Calculated properties

Crystal & Symmetry & System & Theory & Remark & Result \\
\hline
zinc-blende GaAs & F-43m & Sb on Ga's site, net spin 1 μB at charge +1 and 0 μB at charge 0 & HISS + one-dimensional multiphonon theory with HSE06 coupling & such values missed their lab check badly, and real capture can be far faster & electron-capture cross section of the +1 charge state at 300 K, direct multiphonon process 4.7e-15 cm² \\
cubic Y2O3 & Ia-3 & Co on Y's site, on the Y site with 6 O neighbours at a mean 2.28 Å, net spin 4 μB at charge 0 and 3 μB at charge -1 & DD-r2SCAN + one-dimensional multiphonon theory with HSE06 coupling & a real capture probably passes through an excited state; the host also self-traps holes; such values missed their lab check badly, and real capture can be far faster & hole capture cross-section σ$_p$ at 300 K via direct multiphonon emission, defect charge q = -1 before capture 1.9e-17 cm² \\